Simulation summary

Task: estimate the ωB97X-D3(BJ) result for gaseous SiH3⁺ (singlet, cation of: silyl radical).
Answer: stockholder (Hirshfeld) charge on Si 0.91 e and charge on each hydrogen atom by Hirshfeld partitioning 0.03 e

Task: estimate the harmonic transition-state theory on rev-vdW-DF2 result for the reaction Ru(PhEt)(chd)* → Ru(cyclo[CH2CHCHCHCHCH])(PhEt)* + H* on Ru(10-15) (PhEt: ethylbenzene, chd: 1,3-cyclohexadiene) (remark: this method missed its lab check on barriers; a bond is so stretched that an adsorbate may be little more than its pieces).
Answer: base-10 logarithm of the forward reaction rate constant in s⁻¹ at 200 °C 11.1, base-10 logarithm of the forward reaction rate constant in s⁻¹ at 300 °C 11.5 and base-10 logarithm of the forward reaction rate constant in s⁻¹ at 400 °C 11.7

Q: What does r2SCAN give for an O atom (bonded to 1 In and 3 Zn; 3.96 Å from the defect) at interstitial H (charge -1; as H on metal; nearest metals In at 1.8 Å, In at 1.9 Å, Zn at 2.6 Å, Ga at 2.8 Å and In at 3.4 Å) in low-density amorphous InGaZnO4 (5.24 g/cm³) (remark: not checked against measurements; a learned potential made the glass; usually not the lowest form at this charge; includes a lasting rearrangement of the glass; without the cell's charged background, about 0.2 eV higher per unit of positive charge; with the core hole its sign may differ)?
A: The O 1s XPS binding energy shift (initial-state approximation) referenced to the mean of all O sites in the defect-free film is 0.01 eV and the initial-state O 1s core-level binding energy shift relative to the same atom in the defect-free structure is -0.32 eV.

Q: What does r2SCAN+rVV10 give for the reaction Mo(C6H6)2 → C12H11Mo* + H* (by C-H scission) at a full inhibitor layer of aniline (bound by aniline → C6H6N* + ½ H2; 2.6 per nm²), less one molecule per cell, on pristine Mo(110) (1.54 nm² cell)?
A: The TS bond length of the reacting C–H pair is 1.47 Å, the TS bond length of the reacting H–Mo pair is 1.82 Å and the TS bond length of the reacting C–Mo pair is 2.21 Å.

Q: What does r2SCAN+rVV10 give for initially bare MgO(100), after adsorbing 2.8 HCl per nm² (1.41 nm² cell) (remark: a rebuilt layer, which a real surface needn't reach)?
A: The pre-modification mean Bader charge, lifted surface Mg bonded to 3 added Cl is 1.74 e and the post-modification mean Bader charge, lifted surface Mg bonded to 3 added Cl is 1.71 e.

Q: What does r2SCAN+rVV10 give for a vacuum-separated ZrO2 (111) slab containing 5 cation planes and constructed from the non-centrosymmetric orthorhombic structure (space group Pca2_1) (polar axis c, with 1 H2O taken up on each face per 46 Å² cell) (remark: not checked against measurements; includes the effect of the field from its faces' net charge; it may have no barrier to the lower form; only metastable)?
A: The excess stress per surface in the direction of the 7.17 Å cell edge (positive values tensile) is 1.06 N/m, the excess stress per surface transverse to the 7.17 Å cell edge (positive values tensile) is 1.29 N/m and the abs. excess shear stress (per face, along the 7.17 Å cell axis) is 0.17 N/m.

Q: What does PBEsol give for the band of the O-H stretch of hydrogen-bonded OH bonded to two Al (the lower in wavenumber of 2 such; one mode per cell) at the reacting site after the step O-H* + SiMe3(NMe2) → O-SiMe3* + HNMe2 on hydroxylated α-Al2O3(0001), with 15.3 bridging OH per nm² (1.4 nm² cell) (remark: the product may have lower forms)?
A: The mean bond distance of the stretching bonds is 0.980 Å.

Task: estimate the a mean-field microkinetic model on RPBE//rev-vdW-DF2 (worse than guessing on published processes) result for thermal ALD of Rh on Rh(211) from Rh(CH2CHCH2)(CO)2, then NH3 (doses: 10 Pa for 2 s then 100 Pa for 10 s, with 5 s purges) (remark: this model missed its lab check; every site acts as a step edge in the model; the precursor already loosens a ligand as it lands; the model has no sink for the precursor's carbon, so any that stays limits growth; self-limited growth, with solid C favoured).
Answer: net areal density of Rh atoms added per cycle at 300 °C 3.1 atoms/nm²

Task: estimate the PBEsol result for asymmetric Σ3 (441)/(225) tilt boundary about [1-10] in face-centred cubic gold (remark: the same calculation in r2SCAN missed its lab check; sensitive to the k-points).
Answer: specific grain boundary energy 0.209 J/m2

Task: estimate the CCSD(T)//ωB97X-D3(BJ) result for the Cl-loss channel forming SnBr3⁻ in DEA to gaseous SnClBr3 (remark: not checked against measurements).
Answer: 0 K thermochemical limit for the reaction -0.56 eV

Q: What does r2SCAN+rVV10 give for octafluorocyclobutane adsorbed on Si(100)-(2×1), with one Cl on each dimer atom (coverage 0.85 per nm², intact) (remark: not checked against measurements)?
A: The adsorption energy (negative if bound) is -0.25 eV.

Task: estimate the harmonic transition-state theory on rev-vdW-DF2 result for acac_ad + CH3OH_ad → Hacac_ad + CH3O_ad on the (0001) surface of Co (Hacac: acetylacetone (enol), acac: acetylacetonate) (remark: this method missed its lab check on barriers).
Answer: log10 of the forward rate constant in s⁻¹ at 200 °C, per site at unit coverages 8.9, log10 of the forward rate constant in s⁻¹ at 300 °C, per site at unit coverages 9.4, log10 of the forward rate constant in s⁻¹ at 400 °C, per site at unit coverages 9.7 and log10 of the reverse rate coefficient in s⁻¹ per surface site at 300 °C, for unit coverages of the reacting species 9.2

Q: What does LDA give for the P21/c monoclinic phase of ZrO2 with Sb dopants at 12.5% of cation sites and charge-neutralizing O vacancies at 3.12% of sites (stress-free, one quasi-random Zr28Sb4O62 cell) (remark: not checked against measurements)?
A: The computed electronic band gap (counting any defect levels) is 1.9 eV.

Q: What does a collision-limit estimate on ωB97M-V//PBE0-D3(BJ) with Lindemann falloff give for the gas-phase reaction HfF3 → HfF2 + F (remark: not checked against measurements)?
A: The log k upper limit (base 10, k in s⁻¹) at 300 °C and 100 Pa N2 is -43.6.

Q: What does r2SCAN+rVV10 give for 3-atom Pt cluster on the Al(111) surface (lowest form found, unreacted with the surface) (remark: this method missed its lab check)?
A: The cluster binding energy per atom vs. separated adatoms on the surface (positive = bound) is 0.16 eV, the E_(N−1) + E1 − EN (adsorbed clusters and isolated adatom) is 0.37 eV, the excess energy per atom relative to the bulk metal is -0.47 eV and the cohesive energy per atom of the adsorbed cluster, including its bonding to the surface, vs. free atoms (positive = bound) is 6.58 eV.

Task: estimate the HSE06 on r2SCAN geometries result for a Ga atom (bonded to 4 O; 3.87 Å from the defect) at an O vacancy holding one H (charge +1; as H on metal; the missing O was bonded to 3 Ga; nearest metals Ga at 1.7 Å, Ga at 1.8 Å, Ga at 2.2 Å, Ga at 3.5 Å and Ga at 3.5 Å) in amorphous Ga-Zn oxide (Ga:Zn = 5:1) (remark: such values missed their lab check; a learned potential made the glass).
Answer: C_Q(⁷¹Ga) 24.2 MHz